At the LDA level, Na<sub>2</sub>Cu<sub>3</sub>O<sub>4</sub> (space group Immm) shows a V/N of 10.5 A^3/atom. At the MACE-MPA-0 (machine-learned potential) level, TaIr3 (space group I4/mmm) shows a shear modulus (VRH average) of 199.2 GPa, a VRH-averaged elastic modulus E of 507.3 GPa, a relative total energy (Pm-3m phase taken as zero) of 66.23 meV atom⁻¹, a VRH Poisson's ratio of 0.274, a longitudinal wave speed c<sub>L</sub> in a polycrystal of 5.545 km/s and a v<sub>t</sub> (polycrystal) of 3.096 km/s. According to PBEsol, CsPuCO<sub>5</sub> (space group P6<sub>3</sub>/mmc) has a Debye characteristic temperature from elastic data of 248.8 K. According to r2SCAN+D3(BJ), HfZr<sub>2</sub>S<sub>3</sub>Te<sub>3</sub> (space group Cm) (ε<sub>biax</sub> = +1.2% in the (001) plane) has a unit cell dimension a of 19.95 Å, a b-axis lattice constant of 3.831 Å, a unit-cell parameter c of 6.486 Å, a mass per unit volume of 5.653 g/cm3, an average nearest-neighbour interatomic distance of 2.652 Å and a smallest first-neighbour distance of sulfur of 2.490 Å. At the GFN1-xTB (tight binding) level, Ge<sub>5</sub>Si<sub>4</sub>C (space group Imm2) (ε<sub>biax</sub> = +1.5% in the (001) plane) shows a density of states N(E) averaged over approximately E<sub>F</sub> ± 0.2 eV of 0.061 states/eV per atom. At the MS0 level, MoIr<sub>8</sub> (space group I4/mmm) shows a density of states N(E) averaged over approximately E<sub>F</sub> ± 0.2 eV of 0.762 states/eV per atom. At the vdW-DF2 level, BiSbTe (space group Pnma) shows an incompressibility of 16 GPa. At the PBEsol level, CoNiAgCu (space group Pmm2) (+0.5% uniaxial strain along [001]) shows a distance from copper to the furthest atom in its first coordination sphere of 2.590 Å and a mean ε<sub>trans</sub> of -0.173 %. According to r2SCAN, CaLaGaSi (space group Amm2) has a V/N of 26.0 A^3/atom. At the r2SCAN level, Ag<sub>2</sub>Li<sub>2</sub>TiS<sub>4</sub> (space group I-42m) (uniaxial [001] strain of -2%) shows a calculated E<sub>gap</sub> of 2.03 eV. According to SevenNet-l3i5 (machine-learned potential), K<sub>3</sub>MgZn<sub>2</sub>Sb<sub>3</sub>O<sub>12</sub> (space group C2) has a shear modulus (VRH average) of 11.09 GPa, a VRH-averaged elastic modulus E of 29.93 GPa, a VRH Poisson's ratio of 0.349, a longitudinal wave speed c<sub>L</sub> in a polycrystal of 3.808 km/s, a v<sub>t</sub> (polycrystal) of 1.834 km/s and a Debye characteristic temperature from elastic data of 226.6 K. At the PBEsol level, GeSiO<sub>3</sub> (space group P2/c) (using the SnSiO<sub>3</sub> cell parameters) shows a static dielectric constant ε<sub>0</sub> of 9.8. At the HSE06 level, Sr<sub>2</sub>NiAuAl<sub>4</sub> (space group Amm2) shows a density of states N(E) averaged over approximately E<sub>F</sub> ± 0.2 eV of 0.385 states/eV per atom. At the HSE06 level, Co<sub>3</sub>Rh<sub>5</sub> (space group P4/mmm) shows a calculated E<sub>gap</sub> of 0.00 eV. At the HSE06 level, InGa4PAs4 (space group R3m) shows a formation energy from the elements of -0.43 eV per atom. According to GW (G0W0 from HSE06), La2Sb2O4I3Br (space group I4mm) has a calculated E<sub>gap</sub> of 2.37 eV. According to PET-OMat-S+D3(BJ) (machine-learned potential), C8H5ClP4 (space group P-1) (remark: without LO-TO splitting) has a highest phonon wavenumber at q = 0 (without LO–TO splitting) of 3091 cm⁻¹. At the SOGGA11 level, Al<sub>3</sub>As<sub>2</sub>Sb (space group P31m) shows a m<sub>e</sub>* of 0.13 m_e. At the PBEsol level, MnNi<sub>3</sub>S<sub>4</sub> (space group P-43m) (remark: without LO-TO splitting) shows a highest phonon wavenumber at q = 0 (without LO–TO splitting) of 437 cm⁻¹. According to HSE06, Lu<sub>3</sub>Co<sub>2</sub>Zn (space group P4/mmm) (remark: doubtful) has a formation energy from the elements of -0.40 eV per atom. At the PET-OMat-S (machine-learned potential) level, ScRhNiSn (space group F-43m) shows a min. optical phonon freq. at Γ (imag. as negative) of 98.25 cm⁻¹. According to HSE06, TiMo<sub>5</sub> (space group Cmmm) has a V/N of 15.4 A^3/atom. At the PET-OMat-S (machine-learned potential) level, InBi2Te4 (space group R-3m) (R-3m order with 20% unlike pairs) (remark: doubtful: it includes the strain energy of another functional's geometry) shows an E − E(R-3m order, 40% unlike pairs) of 29.31 meV atom⁻¹. At the PBEsol level, Cu<sub>2</sub>HgSnS<sub>2</sub>Te<sub>2</sub> (space group Fmm2) shows a formation energy from the elements of -0.18 eV per atom.